## a-HfO2 (6.7 OH/nm²), HfCl4 adsorbed on a full inhibitor layer of imidazole (bound by imidazole + OH* → C3H3N2* + H2O; 3.3 per nm²), surface cell area 1.19 nm²
transition-state theory on rev-vdW-DF2//r²SCAN+rVV10 results
remark: not checked against measurements; one patch of a glass that a learned potential made; with estimated vibrations
kB T² d ln k_des/dT for molecular desorption at 250 °C: 1.92 eV
log10 of the rate coefficient for molecular desorption in s⁻¹ at 150 °C: -4.3
log10 of the rate coefficient for molecular desorption in s⁻¹ at 250 °C: 0.0
log10 of the rate coefficient for molecular desorption in s⁻¹ at 350 °C: 3.0

## W (110), bare, AlCl3 adsorbed on a full inhibitor layer of aniline (bound by aniline → C6H6N* + ½ H2; 2.7 per nm²), less one molecule per cell,, surface cell area 1.48 nm²
transition-state theory on optB88-vdW//r²SCAN+rVV10 results
remark: not checked against measurements; with estimated vibrations
kB T² d ln k_des/dT for molecular desorption at 250 °C: 3.00 eV
log10 of the rate coefficient for molecular desorption in s⁻¹ at 150 °C: -19.0
log10 of the rate coefficient for molecular desorption in s⁻¹ at 250 °C: -12.2
log10 of the rate coefficient for molecular desorption in s⁻¹ at 350 °C: -7.6

## Ru (0001), bare, tris(acetylacetonato)ruthenium adsorbed on a full inhibitor layer of bis(dimethylamino)dimethylsilane (bound by SiMe2(NMe2)2 → SiC6H17N2* + ½ H2; 1.9 per nm²), surface cell area 1.57 nm²
transition-state theory on r²SCAN+rVV10 results
remark: not checked against measurements; with estimated vibrations
kB T² d ln k_des/dT for molecular desorption at 250 °C: 0.97 eV
log10 of the prefactor of molecular desorption in s⁻¹ at 250 °C: 19.6
log10 of the rate coefficient for molecular desorption in s⁻¹ at 150 °C: 8.0
log10 of the rate coefficient for molecular desorption in s⁻¹ at 250 °C: 10.2
log10 of the rate coefficient for molecular desorption in s⁻¹ at 350 °C: 11.7

## TiN (100), bare, RuO4 adsorbed on a full inhibitor layer of octylphosphonic acid (bound by OctPO3H2 → PC8H18O3* + ½ H2; 5.0 per nm²), surface cell area 1.78 nm²
transition-state theory on optB88-vdW//r²SCAN+rVV10 results
remark: not checked against measurements; its electronic state is in doubt; with estimated vibrations
kB T² d ln k_des/dT for molecular desorption at 250 °C: 4.25 eV
log10 of the rate coefficient for molecular desorption in s⁻¹ at 150 °C: -32.9
log10 of the rate coefficient for molecular desorption in s⁻¹ at 250 °C: -23.2
log10 of the rate coefficient for molecular desorption in s⁻¹ at 350 °C: -16.6

## wurtzite-type CoO(0001) surface with a bridging OH coverage of 5.7 nm⁻² (model of the native oxide of Co), H2O adsorbed on a full inhibitor layer of butylphosphonic acid (bound by BuPO3H2 → PC4H10O3* + H*; 2.8 per nm²), surface cell area 1.40 nm²
transition-state theory on r²SCAN+rVV10 results
remark: this method missed its lab check on layers' densities and losses; includes a rearrangement of the surface
kB T² d ln k_des/dT for molecular desorption at 250 °C: 0.37 eV
log10 of the prefactor of molecular desorption in s⁻¹ at 250 °C: 16.6
log10 of the rate coefficient for molecular desorption in s⁻¹ at 150 °C: 12.2
log10 of the rate coefficient for molecular desorption in s⁻¹ at 250 °C: 13.0

## a-SiO2 (4.1 OH/nm²), trihydrido(trimethylamine)aluminium adsorbed, surface cell area 1.45 nm²
transition-state theory on optB88-vdW//r²SCAN+rVV10 results
remark: not checked against measurements; one patch of a glass that a learned potential made; the slab has a lower form
kB T² d ln k_des/dT for molecular desorption at 250 °C: 1.24 eV
log10 of the rate coefficient for molecular desorption in s⁻¹ at 150 °C: 2.0
log10 of the rate coefficient for molecular desorption in s⁻¹ at 250 °C: 4.9
log10 of the rate coefficient for molecular desorption in s⁻¹ at 350 °C: 6.8
log10 of the rate coefficient for molecular desorption in s⁻¹ at 450 °C: 8.1

## bare Cu(111), SiH3(NSi2H6) adsorbed on a full inhibitor layer of butanethiol (bound by BuSH → C4H9S* + ½ H2; 6.1 per nm²), less one molecule per cell,, 1.48 nm² cell
transition-state theory on r²SCAN+rVV10 results
remark: not checked against measurements; with estimated vibrations
kB T² d ln k_des/dT for molecular desorption at 250 °C: 0.36 eV
log10 of the prefactor of molecular desorption in s⁻¹ at 250 °C: 16.1
log10 of the rate coefficient for molecular desorption in s⁻¹ at 150 °C: 11.8
log10 of the rate coefficient for molecular desorption in s⁻¹ at 250 °C: 12.6